Calculated properties

Compound & Method & Shortest adsorbate-to-substrate C–Mo bond distance [Å] & Shortest adsorbate-to-substrate H–Mo bond distance [Å] & Shortest adsorbate-to-substrate O–Mo bond distance [Å] & Length of the C–H bond in the adsorbed state [Å] & r_max(C–C), adsorbate-internal bonds [Å] & Length of the C–O bond in the adsorbed state [Å] \\
\hline
CH₃C(CH₂)OH_ads on molybdenum (110) & rev-vdW-DF2 & 2.18 & 2.06 & 2.27 & 1.15 & 1.51 & 1.48 \\